DFT results

Within LDA, TiPtSTe3 [Pm] (remark: doubtful: it includes the strain energy of another functional's geometry) is found to have a formation enthalpy of -0.7 eV per atom.
Au3AgZn2 [P4/mmm] was studied in r2SCAN (remark: without LO-TO splitting), where its top zone-centre optical mode equals 169 cm^-1.
Within r2SCAN+D4, CuMg2AlS4 [I-4] is found to have a static relative permittivity of 7.
Within r2SCAN, SrNiRuGe2 [F222] is found to have a computed band-gap energy of 0.0 eV.
YScB4 [Immm] was studied in PBEsol, where its lowest ω_opt(Γ) (< 0 if imaginary) equals 199.5 cm^-1, its EPC constant λ equals 0.344 and its electronic mean free path ℓ at 300 K equals 10.50 nm.
Mn2FeGa [F-43m] was studied in r2SCAN (remark: doubtful), where its unit-cell parameter a equals 5.844 Å, its average nearest-neighbour interatomic distance equals 2.531 Å, its distance from manganese to the closest atom in its first coordination shell equals 2.531 Å and its largest Mn–ligand distance in the first coordination shell equals 2.531 Å.
Pt5Ni [P4/mmm] was studied in HISS (remark: doubtful), where its net magnetic moment μ equals 0.6 μB/atom.
B2PAs [P-4m2] (+4.5% shear strain between [100] and [001]) was studied in r2SCAN, where its lowest ω_opt(Γ) (< 0 if imaginary) equals 260.6 cm^-1, its lattice thermal conductivity (κxx + κyy + κzz)/3 at 300 K equals 363.5 W m-1 K-1, its lattice contribution to the thermal conductivity normal to the c axis at 300 K equals 393.9 W m-1 K-1, its c-axis component of the lattice thermal conductivity tensor at 300 K equals 302.9 W m-1 K-1 and its average lattice thermal conductivity of the isotopically pure crystal at 300 K equals 387.8 W m-1 K-1.
La3CoSn [Pm-3m] (+1.6% isotropic strain within the (111) plane) was studied in HSE06, where its computed band-gap energy equals 0.0 eV.
Y2HfAs3 [P-3m1] was studied in r2SCAN, where its formation enthalpy equals -1.6 eV per atom.
IrSbS [P213] (with the lattice vectors of CoSbS) was studied in DD-r2SCANH, where its computed direct gap Eg,dir equals 2.359 eV.
Within LDA, GeBi2Se4 [R3m] (remark: doubtful: it includes the strain energy of another functional's geometry) is found to have a formation enthalpy of -0.3 eV per atom.
ordered Mg0.5Zn0.5Se [R3m] was studied in PBEsol, where its Debye temperature from elastic constants equals 249.4 K.
PbC2Si5 [Cm] was studied in PBEsol (remark: without LO-TO splitting), where its top zone-centre optical mode equals 820 cm^-1.
RbNa2As [Fm-3m] was studied in HSE06, where its volume equals 27 Å³/atom.
Within r2SCAN+D4, ordered Mg0.5Zn0.5O [Pmn21] (+1.6% isotropic strain within the (001) plane) is found to have a volume of 12 Å³/atom.